First-principles data

| formula | symmetry | functional | result |
|---|---|---|---|
| tetragonal Pd<sub>9</sub>Sc<sub>2</sub>Zn | P4/mmm | r²SCAN | perceptual lightness L* 81; color coordinate a* -5; CIELAB yellow-blue coordinate b* -8; CIE 1976 a,b chroma 10 |
| monoclinic C<sub>2</sub>H<sub>2</sub>O<sub>4</sub> | P2<sub>1</sub>/c | r2SCAN+rVV10 | mean Bader basin volume V<sub>Bader</sub> of C 4.2 Å^3; mean Bader basin volume V<sub>Bader</sub> of H 1.3 Å^3; mean Bader basin volume V<sub>Bader</sub> of O 15.1 Å^3 |
| orthorhombic Cs<sub>2</sub>O<sub>3</sub>Pu | Cmc2<sub>1</sub> | HSE | theoretical VBM–CBM gap 3.15 eV |
| hexagonal Fe<sub>2</sub>In<sub>3</sub>Zr<sub>3</sub> | P-62m | r²SCAN | perceptual lightness L* 76; color coordinate a* 0.00; CIELAB yellow-blue coordinate b* 0.00; CIE 1976 a,b chroma 0.00 |